P21/c ZrO2 with 6.25% of the cations replaced by Ba, charge-balanced by O vacancies at 3.12% site concentration, Zr30Ba2O62 SQS supercell, one configuration, matched to the polar phase's (111) plane at -2% biaxial strain, own lowest-energy orientation
functional: DFT (r2SCAN)
remark: not checked against measurements
relative energy (polar Pca2_1 film = 0): 26.1 meV per formula unit

ScF3(100), fivefold site, ligand transfer F* + Al(CH3)3 → CH3* + AlF(CH3)2, which hands CH3 to a top Sc atom (originally bonded to 5 F; already with 1 CH3 in place of as many F), cell area 1.62 nm²
functional: ωB97M-V//r²SCAN+rVV10
remark: not checked against measurements
adsorption energy of the reactant in the initial state, negative when bound: -1.88 eV
ΔE_rxn (separated reactants → separated products): 1.42 eV
final-state energy before desorption, relative to the separated reactants: -0.76 eV
ΔE_des of the gaseous product: 2.18 eV